Calculated properties

crystal & space group & case & method & remark & result \\
\hline
Hf3O8Zr & P-1, #2 & Cl(O), 2i site at (0.43, 0.35, 0.83), under the growth conditions most favorable for the defect & r2SCAN with HSE06 band edges & further charges may be stable & defect formation energy of the +1 charge state for E_F at the valence band edge -1.64 eV; defect formation energy of the 0 charge state for E_F at the valence band edge 2.97 eV \\
monoclinic HfO2 & - & W(Hf)-H(i) associate & HSE06 & - & acceptor level (-1/0) above E_v 4.69 eV; acceptor level (-1/0) below E_c 1.00 eV \\
grossite Al4CaO7 & - & F(O), Wyck. 8f, x/a = 0.12, y/b = 0.25, z/c = 0.65 & r2SCAN with HSE06 band edges & - & N_unpaired (q = +1) 0.00; N_unpaired (q = 0) 1; N_unpaired (q = -1) 0.00 \\
N5Ti6 & C2/m, #12 & (10-1) slab, top layer Ti, then Ti4N5 & r2SCAN & - & average surface stress (f_xx + f_yy)/2 (positive in tension) 4.2 N/m \\
ZnFeSnO4 & Imma & - & r2SCAN & - & density of states at the Fermi level with spin-orbit coupling 0.18 per eV per atom \\
Ti2Ni2GaSb & I-42d & (001) surface, ending in 2 Ni over Ti, from the bulk band edges & HSE06 & - & electron affinity (EA) 3.77 eV \\
Au2InSn & Pmmn & (010) surface, ending in InSn over 2 Au & r2SCAN & - & electron work function 4.02 eV \\
AsP3 & Cm, #8 & - & r2SCAN+rVV10 & - & exfoliation energy 26.0 meV/Å^2; exfoliation energy E_exf 99 meV atom⁻¹; electrostatic potential step across the monolayer 0.30 eV; layer height h from lowest to highest nucleus 2.22 angstrom; interlayer spacing in the crystal 5.40 angstrom \\
AsTa3 & C2/c, #15 & (001) slab, top layer Ta, then Ta and Ta & r2SCAN & - & surface energy 1.77 J m-2 \\
C16H13ClO2S & P-1 & F on O's site, site 2i at 0.31 0.68 0.3, in equilibrium with the phases into which the crystal would decompose & r2SCAN+rVV10 with HSE06 band edges & - & defect formation energy of the +1 charge state for E_F at the valence band edge -0.09 eV; defect formation energy of the 0 charge state for E_F at the valence band edge 0.63 eV; defect formation energy of the -1 charge state for E_F at the valence band edge 2.30 eV \\
PZT 50/50 & R3m, No. 160 & cerium-on-lead substitution, 3a site (0, 0, 0.5), most favorable growth conditions for the defect & r2SCAN with HSE06 band edges & further charges may be stable & defect formation energy E^f for a mid-gap Fermi level 0.29 eV \\
GaMg2N4P & Pmn2_1, #31 & Co(Mg), under the most favorable growth conditions for the defect & r2SCAN with HSE06 band edges & - & defect formation energy of the +2 charge state for E_F at the valence band edge 0.43 eV; defect formation energy of the +1 charge state for E_F at the valence band edge 0.25 eV; defect formation energy of the 0 charge state for E_F at the valence band edge 1.45 eV; defect formation energy of the -1 charge state for E_F at the valence band edge 4.99 eV; defect formation energy of the -2 charge state for E_F at the valence band edge 9.60 eV \\
SiAs4Se8 & F-43m & (100) surface, ending in As2Se4 over Si, from the bulk band edges & r2SCAN+rVV10 & - & electron affinity (EA) 4.62 eV \\
ordered zincblende As2GaIn & - & interstitial Ar (Ar(i)) diffusion, neutral & RPA+ on HSE06's orbitals & In r2SCAN, at the highest saddle, a mostly filled level lies 0.19 eV above the host's conduction edge, so with that method's gap the defect may not hold this charge there; The program warned of gap_may_close & energy barrier for diffusion within the (0 0 1) plane 0.85 eV \\
Cu1.917Ag1.083PSe4 & Pmn2_1, #31 & random substitutional alloy & HSE06 & - & calculated SOC-corrected band gap 1.12 eV \\
N2OSi2 & Cmc2_1, #36 & F(O)-Vac(Si) associate & r2SCAN & v_Si(-3) may not be converged; v_Si can rearrange into a lower defect & binding energy E_b ((F(O)–Vac(Si))′′ formed from F(O)^{•} + Vac(Si)′′′, > 0 is attractive) 4.68 eV \\
β-Ga2O3 & C2/m & S on O's site next to interstitial Ga & HSE06 & S_O–Ga_i(+5) may not be converged & metastable transition level (+4/+5) above E_v 1.56 eV; metastable transition level (+4/+5) below E_c 2.62 eV \\
CaGe4O9 & C2 & O vacancy, site 4c at 0.22 0.67 0.4 & DD-RSH-CAM & further charges may be stable & transition level (0/+2) above E_v 4.68 eV; transition level (0/+2) below E_c 2.46 eV \\
MgO & Fm-3m, #225 & Vac(O)-Vac(O) associate & PBE0 & - & binding energy E_b ((Vac(O)–Vac(O))^{••••} formed from Vac(O)^{••} + Vac(O)^{••}, > 0 is attractive) -1.42 eV; binding energy E_b ((Vac(O)–Vac(O))^{•••} formed from Vac(O)^{•} + Vac(O)^{••}, > 0 is attractive) -0.53 eV; binding energy E_b ((Vac(O)–Vac(O))^{••} formed from Vac(O)^{•} + Vac(O)^{•}, > 0 is attractive) -0.31 eV; binding energy E_b ((Vac(O)–Vac(O))^{•} formed from Vac(O)^{×} + Vac(O)^{•}, > 0 is attractive) 0.36 eV; binding energy E_b ((Vac(O)–Vac(O))^{×} formed from Vac(O)^{×} + Vac(O)^{×}, > 0 is attractive) 0.11 eV \\
La3O6Y & Ia-3, #206 & Cl(O), under the most favorable growth conditions for the defect & r2SCAN with HSE06 band edges & further charges may be stable & defect formation energy E^f for a mid-gap Fermi level -0.12 eV \\
HfS2Cl2 & C2/m & - & r2SCAN+rVV10 & - & V/N 22.9 Å³ per atom \\
Fe2P-type Pt2Ge & P-62m & (11-21) surface, ending in 2 Ge over 2 Pt and, on the other side, ending in Ge over Pt & r2SCAN & - & mean specific surface energy 1.22 J m-2; average tensile surface stress (τ_11 + τ_22)/2 3.2 N/m \\
F8Sc2Sr & C2/m, #12 & Sc(i) & r2SCAN with HSE06 band edges & - & N_unpaired (q = +3) 0.00; N_unpaired (q = +2) 1 \\
Ba3Nb2O9Sr & P6_3/m, #176 & (10-10) slab, top layer 2 Ba (out of Ba2Nb2), then 2 O, O, O, 2 Nb (out of Ba2Nb2) and 2 O, from the bulk band edges & HSE06 & - & electron affinity (EA) -0.37 eV \\